r2SCAN predicts that UMn (I213) has an enthalpy of formation of 0.10 eV atom⁻¹.
r2SCAN predicts that the (001) surface of Ta8B11 (Imm2) has a specific surface energy of 3.94 J/m^2.
r2SCAN predicts that AsHS2 (Pna21) has an enthalpy of formation of -0.17 eV atom⁻¹.
r2SCAN predicts that Sr2CuGa3 (Fmmm) has a G of 27 GPa and a modulus of elasticity in tension of 68 GPa.
r2SCAN gives LaIn5 (Immm) a G of 23 GPa and a modulus of elasticity in tension of 59 GPa.
r²SCAN+rVV10 gives La3BiS6 (R-3) a crystallographic density D_x of 4.62 g/cm3, a decomposition energy ΔE_d (compound minus competing phases) of 77 meV/atom and a cohesive energy of 5.30 eV atom⁻¹.
r²SCAN, Reuss's bound at 300 K gives Fe5Co24 (I-43m) a r2SCAN Reuss-averaged bulk modulus at 300 K of 203.3 GPa.
r2SCAN predicts that Ti2GaC MAX phase (P63/mmc) has an enthalpy of formation of -0.85 eV atom⁻¹.
r2SCAN predicts that HoPt7Si2 (I4/mmm) has an electron–phonon coupling constant times mean square phonon energy of 72.3 meV² and an Allen-Dynes logarithmic average frequency ω_ln calculated with the r2SCAN functional of 14.0 meV.
r²SCAN+U predicts that the GaNbI8 (111) surface (Cmcm) has a specific surface energy of 0.03 J/m^2.
AMSET without the carriers' screening of phonons (r²SCAN's bands fitted to HSE06's, with spin-orbit coupling) gives Ba2ZnAs2 (Ibam) a POP share of the total electron scattering rate at 600 K (pure crystal) of 98 %, a ratio of the maximum n-type power factor along the best axis to the worst-axis power factor at the same carrier concentration (AMSET, 600 K) of 2.0, an AMSET-calculated best-axis power factor (PF) at 600 K, maximized over electron concentration of 14.9 μW/(cm K²), an electrical conductivity at an electron concentration of 10¹⁹ cm⁻³ and 600 K (AMSET) of 19 S/cm and an AMSET-calculated mobility at 600 K for an electron concentration of 10¹⁹ cm⁻³ of 12 cm²/(V s).
r2SCAN predicts that Nb2GaC MAX phase has a r2SCAN square-wire resistivity ρ (w = 8 nm, T = 300 K, any SOC correction included) of 28.9 μΩ·cm, a Drude relaxation time at 300 K (r2SCAN, with any spin-orbit correction) of 9.9 fs, a r2SCAN Ziman electron-phonon resistivity at 77 K, SOC-corrected where applicable of 2.92 μΩ·cm, a plasma frequency (r2SCAN, with any SOC correction) of 4.58 eV, a (1/ρ)(dρ/dT) of the phonon-limited resistivity at 300 K in r2SCAN with any SOC correction of 0.400 % per K and a ρ_max/ρ_min over directions (r2SCAN, SOC-corrected where applicable) of 2.75.